Simulation summary

When monoclinic Sc₃Zr₄Ir₄Cu₃Sn₃Sb₄(11-1) [C2] is calculated with r2SCAN (remark: may be polar), the surface energy is 1.71 J/m2.

We ran r2SCAN on monoclinic ScIn₇O₁₂ [C2/c] and found that its bulk modulus is 169 GPa.